crystal & space group & functional & remark & energy of mixing ΔE_mix (reference states: TiS₂ and ZrS₂, both in space group Fd3̄m) [meV atom⁻¹] \\
\hline
TiZrS₄ & Imma, No. 74 & DFT-HSE06 & doubtful: it includes the strain energy of another functional's geometry & 13.30 \\
Ti₃ZrS₈ & R3̄m, No. 166 & DFT-r2SCAN & doubtful: the cell and its end members may not have kept one structure & 10.52 \\
TiZr₃S₈ & R3̄m, No. 166 & SCAN & doubtful: it includes the strain energy of another functional's geometry & 9.972 \\